Relaxed structures from a DFT study of these cases:
- a Ga vacancy with added 3 H near the interface of amorphous Al2O3 on β-Ga2O3(-201)
- a Ga vacancy near the interface of amorphous Al2O3 on β-Ga2O3(-201)

They can include metastable forms and reference structures, such as a clean host or a free molecule. Learned potentials proposed many of the starting structures, and made any amorphous part.

A periodic cell (Al48Ga59O162, charge -2, net moment 1 μB), relaxed in HSE06:
269
Lattice="10.5862 0 0 0.3246 10.5813 0 0 0 25.3893" pbc="T T T"
Al 0.456 9.95 0.032
Ga 5.961 8.704 0.112
Ga 3.665 6.676 0.224
Ga 7.829 0.163 0.421
Ga 9.873 2.261 0.354
Ga 1.682 4.248 0.45
O 3.372 4.868 0.807
O 5.443 6.956 0.755
O 7.607 9.089 1.006
O 0.987 2.674 1.068
O 0.392 5.524 1.062
O 4.758 9.975 1.097
O 9.591 0.478 1.169
O 3.882 1.926 1.241
O 6.209 4.034 1.152
O 8.388 6.144 1.159
O 6.652 1.454 1.252
O 2.601 7.713 1.287
O 10.486 8.506 1.309
O 1.841 10.44 1.32
O 8.812 3.401 1.401
Ga 6.453 5.902 2.004
Ga 4.339 3.778 2.083
Ga 2.071 1.618 2.244
Ga 8.688 8.043 2.179
Ga 3.21 9.295 2.176
Ga 1.036 7.214 2.27
Ga 5.062 0.813 2.429
Ga 7.275 2.915 2.484
Ga 9.38 4.96 2.483
Ga 10.842 10.125 2.636
O 2.752 3.237 3.14
O 4.933 5.334 3.093
O 7.112 7.381 3.116
O 3.312 0.404 3.3
O 5.509 2.549 3.322
O 9.89 6.729 3.258
O 7.673 4.647 3.358
O 2.08 6.032 3.405
O 4.3 8.191 3.382
O 1.477 8.847 3.418
O 9.246 9.471 3.429
O 0.614 1.101 3.47
O 6.472 10.262 3.475
O 8.337 1.77 3.586
O 10.529 3.929 3.555
Ga 3.785 6.511 3.955
Ga 5.991 8.548 4.006
Ga 1.657 4.373 4.083
Ga 7.795 0.115 4.17
Ga 10.009 2.277 4.181
Ga 9.757 6.889 5.149
Ga 3.212 0.527 5.184
Ga 5.396 2.667 5.197
Ga 7.583 4.77 5.222
Ga 1.383 8.963 5.283
O 4.933 0.965 5.652
O 7.102 3.078 5.727
O 9.294 5.2 5.71
O 0.868 7.265 5.7
O 3.093 9.416 5.692
O 3.675 6.602 5.834
O 4.231 3.849 5.922
O 1.501 4.486 5.935
O 6.427 5.968 5.919
O 5.893 8.712 5.863
O 7.708 0.265 5.997
O 2.066 1.718 5.968
O 9.885 2.393 6.015
O 8.623 8.07 5.951
O 10.798 10.181 5.986
Ga 4.865 5.4 6.927
Ga 4.103 8.372 6.948
Ga 0.526 1.124 7.045
Ga 8.125 2.038 7.04
Ga 2.693 3.247 6.991
Ga 10.299 4.143 7.019
Ga 1.9 6.245 6.96
Ga 7.054 7.506 6.964
Ga 9.257 9.588 7.039
Ga 6.288 10.504 6.957
O 4.72 9.957 7.849
O 5.282 7.128 7.927
O 2.515 7.797 7.896
O 9.326 0.785 8.024
O 6.549 1.474 7.978
O 0.921 2.91 8.017
O 8.72 3.602 8.004
O 3.119 5.024 7.955
O 0.351 5.676 8.004
O 7.462 9.244 7.993
O 1.589 0.032 8.203
O 3.747 2.176 8.182
O 5.897 4.326 8.185
O 8.101 6.42 8.177
O 10.325 8.508 8.203
Ga 3.275 0.478 8.801
Ga 5.406 2.656 8.801
Ga 7.562 4.788 8.819
Ga 9.772 6.872 8.813
Ga 1.443 8.94 8.892
Ga 3.033 5.116 9.826
Ga 5.108 7.339 9.822
Ga 9.2 0.892 9.909
Ga 0.779 3.058 9.909
Ga 7.305 9.38 9.889
O 4.038 8.691 10.234
O 0.291 1.382 10.434
O 2.498 3.48 10.385
O 4.656 5.648 10.411
O 1.631 6.258 10.378
O 6.837 7.673 10.374
O 8.993 9.811 10.428
O 5.833 0.018 10.631
O 3.13 0.732 10.616
O 5.302 2.82 10.643
O 1.103 9.223 10.633
O 8.027 2.109 10.653
O 10.205 4.26 10.67
O 7.449 4.898 10.669
O 9.61 6.97 10.655
Ga 1.35 0.211 11.648
Ga 4.512 9.89 11.561
Ga 6.435 1.534 11.661
Ga 3.512 2.402 11.691
Ga 8.637 3.664 11.667
Ga 5.666 4.557 11.723
Ga 7.843 6.664 11.704
Ga 10.132 8.733 11.686
Ga 10.76 5.832 11.805
O 1.933 1.862 12.614
O 4.093 3.982 12.642
O 8.45 8.215 12.614
O 4.756 1.272 12.745
O 6.91 3.321 12.749
O 6.304 6.083 12.703
O 2.953 9.834 12.688
O 10.68 10.292 12.701
O 1.28 4.711 12.85
O 9.047 5.39 12.806
O 0.421 7.444 12.844
O 5.622 8.91 12.803
O 7.479 0.48 12.878
O 9.669 2.608 12.877
O 3.432 6.842 12.936
Ga 9.189 0.914 13.352
Ga 0.795 3.033 13.381
Ga 2.955 5.214 13.446
Ga 5.071 7.27 13.433
Ga 7.296 9.369 13.375
Al 2.796 9.72 14.392
Al 4.659 1.211 14.513
Al 6.862 3.378 14.531
Al 9.12 5.48 14.615
Al 0.528 7.62 14.584
O 6.282 1.769 15.049
O 4.45 10.156 14.982
O 8.509 3.865 15.13
O 2.134 8.234 15.138
O 1.294 0.204 15.186
O 9.069 0.989 15.207
O 0.714 2.881 15.22
O 5.643 4.522 15.222
O 10.751 5.953 15.165
O 7.248 9.496 15.242
O 2.837 5.006 15.268
O 8.009 6.67 15.342
O 5.339 7.384 15.306
O 3.515 2.294 15.383
O 9.977 8.745 15.423
Al 6.412 6.07 15.895
Al 1.849 1.692 15.993
Al 7.306 0.649 16.098
Al 4.034 3.895 16.096
Al 5.556 9.053 16.145
Al 9.638 2.704 16.215
Al 10.504 10.344 16.155
Al 1.352 5.157 16.445
Al 8.447 8.302 16.413
Al 2.328 8.312 16.918
O 5.65 0.108 17.098
O 0.096 1.35 17.136
O 7.977 2.212 17.141
O 10.484 4.152 17.197
O 8.711 10.189 17.232
O 6.749 8.085 17.341
O 3.932 9.034 17.268
O 6.893 5.26 17.392
O 1.51 6.791 17.359
O 2.646 4.199 17.457
O 1.023 9.424 17.48
O 2.592 1.023 17.552
O 5.08 3.521 17.682
O 9.298 7.204 17.715
Al 4.081 0.127 17.904
Al 6.955 3.416 18.084
Al 1.072 0.405 18.274
Al 8.168 5.976 18.343
Al 3.808 4.135 18.732
Al 0.32 7.455 18.668
Al 7.783 0.592 18.771
Al 10.195 4.135 18.914
O 8.443 4.294 18.977
Al 6.623 8.312 19.096
O 6.601 1.948 19.194
O 10.697 5.769 19.558
O 4.341 0.46 19.665
O 4.168 5.578 19.68
O 7.459 6.836 19.718
O 2.096 7.921 19.664
O 4.92 8.362 19.717
O 7.535 9.673 19.696
O 9.114 0.713 19.888
O 0.428 2.908 19.883
O 10.291 8.605 19.925
O 1.141 0.197 19.954
O 3.467 2.966 20.019
Al 3.607 7.197 20.114
Al 5.189 2.082 20.281
Al 1.913 3.093 20.822
Al 1.216 9.126 20.842
Al 9.039 9.64 20.84
Al 4.396 9.731 20.791
Al 10.501 1.299 20.889
O 5.788 3.736 20.995
Al 0.31 5.845 21.298
Al 5.015 5.318 21.352
Al 7.973 6.52 21.381
O 1.649 4.682 21.678
O 9.221 5.259 21.834
O 4.085 6.886 21.804
O 2.901 9.456 21.773
O 8.631 8.053 21.915
O 10.582 10.267 21.913
O 5.379 1.492 21.981
O 1.556 1.849 21.959
O 0.881 7.337 22.015
O 6.399 6.259 22.077
O 5.525 9.342 22.082
O 9.476 2.228 22.242
O 8.129 10.56 22.329
Al 6.145 0.088 22.745
Al 5.59 3.152 22.77
O 4.276 4.437 22.787
Al 5.473 7.669 22.818
Al 8.874 3.756 22.897
Al 9.253 0.66 23.21
Al 2.631 4.781 23.174
O 7.179 3.707 23.497
Al 3.095 9.431 23.557
Al 1.723 1.74 23.679
Al 0.964 7.388 23.741
Al 8.616 8.319 23.659
O 6.907 7.992 23.977
O 3.041 0.552 24.107
O 2.041 3.429 24.151
O 2.186 6.157 24.216
O 9.85 7.062 24.243
O 4.259 8.183 24.182
O 1.52 8.968 24.264
O 0.229 1.042 24.358
O 5.262 2.429 24.413
O 9.735 4.173 24.399
O 9.414 9.742 24.397
O 6.181 10.514 24.496
O 8.257 1.681 24.679
Al 4.482 0.982 25.154
Al 6.814 2.883 25.154
Al 9.578 5.672 25.297

A periodic cell (Al48Ga59O162, charge -3), relaxed in HSE06:
269
Lattice="10.5862 0 0 0.3246 10.5813 0 0 0 25.3893" pbc="T T T"
Al 0.461 9.94 0.036
Ga 5.965 8.694 0.116
Ga 3.669 6.664 0.232
Ga 7.833 0.152 0.422
Ga 9.876 2.247 0.361
Ga 1.686 4.236 0.459
O 5.45 6.942 0.748
O 3.38 4.854 0.798
O 7.618 9.073 0.999
O 0.994 2.655 1.06
O 6.21 4.021 1.146
O 0.401 5.514 1.056
O 4.765 9.962 1.095
O 9.596 0.466 1.167
O 6.656 1.443 1.246
O 3.89 1.91 1.238
O 8.394 6.132 1.158
O 2.604 7.706 1.284
O 10.493 8.497 1.31
O 1.847 10.429 1.317
O 8.808 3.392 1.389
Ga 6.458 5.887 2.007
Ga 4.348 3.762 2.08
Ga 2.077 1.601 2.244
Ga 8.694 8.032 2.189
Ga 3.215 9.282 2.188
Ga 1.042 7.205 2.283
Ga 5.065 0.798 2.439
Ga 7.278 2.898 2.487
Ga 9.378 4.952 2.493
Ga 10.848 10.111 2.643
O 2.757 3.223 3.121
O 4.936 5.32 3.084
O 7.117 7.369 3.112
O 3.317 0.39 3.301
O 5.511 2.534 3.319
O 7.663 4.636 3.346
O 9.896 6.719 3.259
O 2.095 6.01 3.385
O 4.316 8.171 3.372
O 1.486 8.838 3.421
O 9.249 9.462 3.427
O 0.619 1.089 3.465
O 10.54 3.903 3.527
O 6.487 10.243 3.467
O 8.348 1.75 3.574
Ga 3.794 6.495 3.961
Ga 6 8.533 4.018
Ga 1.666 4.354 4.074
Ga 7.801 0.102 4.186
Ga 10.015 2.263 4.185
Ga 3.22 0.511 5.2
Ga 5.394 2.651 5.206
Ga 7.563 4.756 5.22
Ga 9.768 6.862 5.174
Ga 1.394 8.945 5.301
O 4.949 0.941 5.635
O 7.107 3.053 5.706
O 9.287 5.158 5.652
O 0.894 7.236 5.668
O 3.112 9.39 5.673
O 3.692 6.588 5.825
O 4.232 3.833 5.923
O 1.51 4.444 5.908
O 6.427 5.957 5.932
O 5.915 8.695 5.866
O 7.719 0.249 6.008
O 2.069 1.688 5.982
O 9.885 2.365 6.012
O 8.642 8.052 5.967
O 10.805 10.158 6
Ga 4.118 8.355 6.945
Ga 8.123 2.014 7.044
Ga 2.688 3.24 7.012
Ga 10.285 4.102 6.985
Ga 4.852 5.388 6.954
Ga 1.898 6.215 6.963
Ga 7.075 7.483 6.996
Ga 6.303 10.489 6.965
Ga 0.544 1.086 7.085
Ga 9.287 9.551 7.087
O 4.728 9.948 7.832
O 0.3 5.65 7.872
O 5.293 7.124 7.935
O 2.535 7.774 7.874
O 9.332 0.766 8.036
O 6.541 1.47 7.976
O 0.918 2.885 8.012
O 8.708 3.583 7.984
O 3.11 5.014 7.951
O 7.478 9.233 8.007
O 3.745 2.146 8.175
O 5.905 4.313 8.175
O 8.136 6.408 8.194
O 10.367 8.466 8.231
O 1.924 10.551 8.224
Ga 3.276 0.445 8.813
Ga 5.389 2.658 8.802
Ga 7.57 4.782 8.819
Ga 9.847 6.814 8.855
Ga 1.494 8.852 8.969
Ga 5.078 7.347 9.838
Ga 9.202 0.905 9.927
Ga 0.778 3.09 9.909
Ga 2.886 5.252 9.863
Ga 7.302 9.376 9.908
O 4.032 8.744 10.206
O 1.525 6.33 10.276
O 0.291 1.41 10.44
O 2.494 3.521 10.376
O 4.599 5.665 10.399
O 6.806 7.683 10.398
O 8.984 9.829 10.448
O 5.835 0.034 10.636
O 3.126 0.757 10.62
O 5.29 2.83 10.64
O 10.168 4.266 10.644
O 8.028 2.125 10.663
O 7.414 4.901 10.661
O 9.556 6.995 10.67
O 1.081 9.271 10.661
Ga 0.321 5.904 11.646
Ga 4.506 9.924 11.564
Ga 1.339 0.243 11.656
Ga 6.432 1.564 11.661
Ga 3.496 2.444 11.668
Ga 8.639 3.71 11.677
Ga 5.641 4.588 11.687
Ga 7.86 6.664 11.717
Ga 10.122 8.748 11.703
O 1.93 1.892 12.621
O 4.092 4.003 12.649
O 8.436 8.235 12.634
O 4.744 1.29 12.742
O 6.891 3.33 12.746
O 6.291 6.095 12.701
O 2.948 9.864 12.693
O 10.672 10.318 12.722
O 1.271 4.749 12.838
O 9.011 5.393 12.797
O 0.403 7.461 12.845
O 5.606 8.938 12.814
O 7.466 0.508 12.894
O 9.661 2.635 12.889
O 3.426 6.884 12.987
Ga 9.179 0.943 13.35
Ga 0.788 3.074 13.367
Ga 2.949 5.241 13.433
Ga 5.078 7.286 13.435
Ga 7.284 9.395 13.37
Al 2.79 9.727 14.391
Al 4.65 1.226 14.504
Al 6.853 3.391 14.518
Al 9.116 5.49 14.582
Al 0.519 7.626 14.572
O 4.443 10.172 14.995
O 6.271 1.784 15.059
O 8.497 3.877 15.137
O 2.122 8.246 15.142
O 1.29 0.211 15.195
O 9.062 1.006 15.211
O 0.708 2.896 15.215
O 5.636 4.532 15.227
O 10.741 5.963 15.169
O 7.243 9.511 15.246
O 2.825 5.013 15.263
O 8.011 6.677 15.347
O 5.346 7.397 15.316
O 3.51 2.305 15.387
O 9.975 8.754 15.428
Al 6.413 6.076 15.889
Al 1.843 1.706 15.985
Al 7.303 0.659 16.093
Al 4.027 3.909 16.086
Al 5.558 9.064 16.144
Al 10.501 10.355 16.149
Al 9.632 2.717 16.204
Al 1.344 5.167 16.433
Al 8.446 8.306 16.404
Al 2.322 8.321 16.914
O 5.649 0.115 17.109
O 0.092 1.36 17.137
O 7.975 2.217 17.153
O 10.482 4.159 17.198
O 8.709 10.2 17.233
O 6.754 8.098 17.345
O 3.926 9.042 17.275
O 6.885 5.27 17.395
O 1.511 6.799 17.364
O 2.642 4.212 17.457
O 1.018 9.428 17.488
O 2.588 1.036 17.553
O 5.077 3.526 17.684
O 9.298 7.214 17.718
Al 4.075 0.135 17.899
Al 6.95 3.425 18.08
Al 1.069 0.413 18.269
Al 8.165 5.987 18.336
Al 3.804 4.14 18.728
Al 0.318 7.465 18.662
Al 7.785 0.606 18.761
Al 10.193 4.144 18.912
O 8.441 4.307 18.978
Al 6.628 8.324 19.094
O 6.6 1.958 19.199
O 10.7 5.776 19.559
O 4.337 0.466 19.665
O 4.168 5.58 19.683
O 7.459 6.846 19.717
O 2.1 7.929 19.673
O 4.924 8.366 19.719
O 7.536 9.685 19.698
O 9.114 0.721 19.886
O 0.424 2.918 19.887
O 10.293 8.611 19.927
O 1.141 0.206 19.951
O 3.466 2.974 20.02
Al 3.611 7.201 20.113
Al 5.187 2.086 20.28
Al 1.912 3.097 20.822
Al 1.218 9.134 20.839
Al 9.039 9.648 20.837
Al 4.398 9.735 20.789
Al 10.5 1.305 20.886
O 5.787 3.738 21
Al 0.312 5.848 21.298
Al 5.015 5.319 21.353
Al 7.974 6.524 21.377
O 1.65 4.685 21.681
O 9.221 5.261 21.832
O 4.088 6.889 21.803
O 2.904 9.462 21.774
O 8.632 8.055 21.916
O 10.584 10.271 21.91
O 5.379 1.492 21.98
O 1.56 1.853 21.96
O 0.881 7.337 22.019
O 6.402 6.259 22.075
O 5.53 9.344 22.08
O 9.479 2.229 22.242
O 8.133 10.566 22.326
Al 6.149 0.089 22.744
Al 5.592 3.151 22.772
O 4.278 4.438 22.791
Al 5.477 7.67 22.817
Al 8.876 3.757 22.896
Al 9.258 0.659 23.212
Al 2.632 4.778 23.179
O 7.183 3.702 23.498
Al 3.1 9.429 23.558
Al 1.727 1.736 23.68
Al 0.968 7.385 23.744
Al 8.621 8.311 23.662
O 6.911 7.987 23.976
O 3.047 0.55 24.107
O 2.044 3.425 24.151
O 2.194 6.158 24.214
O 9.854 7.056 24.245
O 4.265 8.184 24.18
O 1.524 8.965 24.263
O 0.234 1.034 24.355
O 5.269 2.42 24.411
O 9.739 4.174 24.391
O 9.42 9.735 24.392
O 6.188 10.507 24.494
O 8.263 1.67 24.675
Al 4.491 0.971 25.158
Al 6.821 2.874 25.157
Al 9.586 5.665 25.301

A periodic cell (Al48Ga59O162, charge +3, net moment 4 μB), relaxed in HSE06:
269
Lattice="10.5862 0 0 0.3246 10.5813 0 0 0 25.3893" pbc="T T T"
Al 0.439 9.936 0.004
Ga 5.943 8.686 0.118
Ga 3.646 6.663 0.196
Ga 9.856 2.244 0.337
Ga 7.8 0.146 0.402
Ga 1.671 4.222 0.46
O 3.355 4.86 0.795
O 5.417 6.945 0.75
O 7.597 9.066 0.997
O 9.569 0.46 1.144
O 0.966 2.647 1.06
O 0.385 5.505 1.059
O 8.382 6.128 1.136
O 4.749 9.953 1.084
O 6.643 1.437 1.242
O 3.867 1.906 1.229
O 6.185 4.022 1.159
O 2.588 7.695 1.263
O 10.471 8.486 1.279
O 1.827 10.423 1.291
O 8.78 3.378 1.372
Ga 6.421 5.885 1.982
Ga 4.322 3.761 2.058
Ga 3.195 9.272 2.132
Ga 2.062 1.591 2.215
Ga 1.018 7.186 2.213
Ga 8.675 8.011 2.156
Ga 5.055 0.78 2.39
Ga 9.355 4.939 2.447
Ga 7.257 2.89 2.464
Ga 10.832 10.097 2.599
O 2.738 3.214 3.121
O 4.917 5.308 3.098
O 7.097 7.348 3.115
O 9.876 6.702 3.237
O 3.307 0.372 3.276
O 5.5 2.496 3.309
O 7.664 4.611 3.352
O 2.046 6.033 3.401
O 4.268 8.187 3.392
O 1.472 8.82 3.385
O 9.247 9.43 3.416
O 0.612 1.063 3.459
O 10.497 3.921 3.54
O 6.437 10.245 3.497
O 8.31 1.758 3.591
Ga 3.756 6.497 3.902
Ga 1.633 4.36 4.022
Ga 5.969 8.52 3.976
Ga 7.79 0.081 4.109
Ga 10.001 2.253 4.112
Ga 3.208 0.459 5.124
Ga 5.408 2.575 5.149
Ga 9.764 6.845 5.1
Ga 7.597 4.709 5.19
Ga 1.386 8.915 5.219
O 4.891 0.917 5.734
O 9.281 5.179 5.733
O 0.848 7.247 5.732
O 3.068 9.388 5.744
O 7.071 3.043 5.767
O 3.666 6.577 5.827
O 2.091 1.658 5.945
O 4.258 3.777 5.87
O 1.503 4.463 5.897
O 8.62 7.999 5.948
O 5.853 8.657 5.876
O 7.703 0.201 5.957
O 9.891 2.368 5.97
O 6.455 5.891 5.966
O 10.811 10.126 5.965
Ga 2.695 3.209 6.847
Ga 4.856 5.341 6.803
Ga 8.15 1.97 6.946
Ga 1.897 6.211 6.943
Ga 7.067 7.444 6.94
Ga 4.08 8.313 6.939
Ga 9.252 9.543 6.944
Ga 6.266 10.388 6.905
Ga 0.525 1.089 6.95
Ga 10.299 4.105 6.971
O 3.173 4.944 7.866
O 5.27 7.061 7.944
O 9.347 0.757 7.95
O 6.622 1.317 7.977
O 0.947 2.875 7.957
O 8.701 3.538 7.994
O 0.382 5.61 8.012
O 2.512 7.74 7.965
O 7.425 9.162 7.954
O 4.714 9.862 8.001
O 1.572 0.054 8.198
O 10.268 8.502 8.207
O 3.75 2.249 8.27
O 5.801 4.271 8.31
O 8.087 6.388 8.253
Ga 9.802 6.819 8.733
Ga 3.248 0.512 8.773
Ga 5.535 2.477 8.766
Ga 7.557 4.723 8.805
Ga 1.387 8.961 8.786
Ga 3.696 4.421 9.507
Ga 9.186 0.939 9.782
Ga 0.822 2.987 9.8
Ga 5.191 7.157 9.785
Ga 7.212 9.37 9.789
O 8.896 9.871 10.29
O 0.264 1.362 10.42
O 2.473 3.497 10.443
O 6.849 7.656 10.409
O 4.084 8.555 10.398
O 4.663 5.57 10.502
O 3.102 0.64 10.633
O 7.949 2.067 10.581
O 5.238 2.786 10.604
O 10.136 4.116 10.566
O 9.928 6.96 10.645
O 1.114 9.179 10.587
O 6.092 10.554 10.624
O 7.487 4.896 10.698
Ga 9.993 8.895 11.402
Ga 1.36 0.169 11.645
Ga 6.431 1.464 11.649
Ga 8.569 3.529 11.604
Ga 3.492 2.353 11.701
Ga 10.583 5.528 11.652
Ga 5.698 4.534 11.812
Ga 7.805 6.645 11.757
Ga 4.561 9.987 11.764
O 1.354 7.38 12.478
O 8.577 8.2 12.54
O 1.921 1.834 12.611
O 10.638 10.265 12.592
O 4.748 1.173 12.725
O 6.919 3.275 12.73
O 4.123 3.897 12.662
O 1.278 4.754 12.728
O 7.524 0.44 12.838
O 9.098 5.477 12.81
O 6.335 6.064 12.78
O 5.716 8.888 12.84
O 2.948 9.775 12.778
O 9.679 2.617 12.864
O 3.549 6.815 12.908
Ga 0.816 3.05 13.336
Ga 9.224 0.904 13.355
Ga 3.006 5.188 13.368
O 0.699 7.854 13.365
Ga 7.403 9.331 13.409
Ga 5.127 7.289 13.535
Al 4.694 1.183 14.521
Al 6.895 3.373 14.535
Al 2.806 9.691 14.536
Al 9.134 5.532 14.633
O 6.316 1.751 14.979
O 4.497 10.151 15.034
O 1.287 0.284 15.14
O 8.541 3.892 15.081
O 9.102 1.005 15.202
O 0.854 3.06 15.21
O 5.675 4.52 15.194
O 2.855 4.94 15.166
O 0.21 5.873 15.195
O 3.564 2.288 15.332
O 8.011 6.697 15.339
O 7.309 9.503 15.265
O 5.359 7.399 15.378
O 2.292 8.295 15.493
O 10.023 8.733 15.648
Al 0.712 7.504 15.696
Al 6.427 6.061 15.901
Al 1.913 1.723 15.962
Al 4.082 3.885 16.05
Al 7.329 0.69 16.089
Al 1.292 4.665 16.182
Al 5.563 9.077 16.235
Al 10.556 10.409 16.223
Al 9.543 2.731 16.263
Al 8.405 8.357 16.48
O 0.115 1.487 17.091
O 7.909 2.279 17.067
O 5.764 0.207 17.154
O 10.41 4.113 17.196
O 1.26 7.049 17.349
O 8.72 10.264 17.276
O 2.613 4.154 17.366
O 6.843 5.266 17.407
O 6.753 8.158 17.393
Al 2.415 8.482 17.433
O 4.057 9.181 17.413
O 1.092 9.681 17.524
O 2.655 1.16 17.551
O 5.05 3.511 17.655
O 9.187 7.181 17.739
Al 4.162 0.278 17.94
Al 6.916 3.423 18.095
Al 1.116 0.649 18.29
Al 8.092 5.943 18.394
Al 7.609 0.528 18.725
Al 3.757 4.138 18.691
Al 10.701 7.404 18.708
Al 10.168 4.136 18.928
O 8.412 4.274 18.981
O 6.602 1.955 19.214
Al 6.63 8.3 19.159
O 2.249 8.101 19.437
O 4.109 5.594 19.631
O 10.662 5.779 19.573
O 4.361 0.507 19.697
O 7.586 9.657 19.739
O 9.083 0.934 19.794
O 7.448 6.825 19.766
O 4.965 8.371 19.768
O 1.024 0.294 19.943
O 0.451 2.937 19.877
O 10.282 8.646 19.909
O 3.447 2.986 19.995
Al 3.632 7.227 20.107
Al 5.179 2.128 20.322
Al 1.926 3.136 20.845
Al 1.216 9.19 20.807
Al 4.403 9.754 20.799
Al 10.55 1.378 20.992
O 5.776 3.761 20.976
Al 8.993 9.515 20.977
Al 4.967 5.319 21.344
Al 0.283 5.835 21.328
Al 7.928 6.471 21.438
O 1.627 4.699 21.693
O 2.867 9.484 21.721
O 9.203 5.24 21.84
O 4.042 6.89 21.787
O 0.901 7.368 21.932
O 10.521 10.286 21.856
O 5.38 1.517 21.995
O 1.535 1.875 21.968
O 8.621 8.003 21.961
O 6.344 6.251 22.093
O 5.494 9.361 22.111
O 9.428 2.222 22.203
O 8.105 10.572 22.277
Al 6.128 0.104 22.761
Al 5.577 3.173 22.789
O 4.242 4.423 22.761
Al 5.44 7.669 22.831
Al 8.851 3.748 22.912
Al 9.203 0.662 23.226
Al 2.613 4.779 23.194
O 7.166 3.723 23.502
Al 3.086 9.437 23.534
Al 1.718 1.739 23.701
Al 0.971 7.399 23.686
Al 8.597 8.26 23.727
O 6.881 7.973 23.982
O 3.039 0.552 24.082
O 2.029 3.424 24.156
O 2.174 6.172 24.19
O 9.867 7.028 24.211
O 4.231 8.18 24.168
O 1.498 8.982 24.211
O 0.202 1.033 24.323
O 5.253 2.438 24.417
O 9.741 4.142 24.392
O 9.388 9.723 24.366
O 6.193 10.517 24.506
O 8.238 1.663 24.643
Al 4.475 0.984 25.136
Al 6.807 2.884 25.155
Al 9.587 5.649 25.282
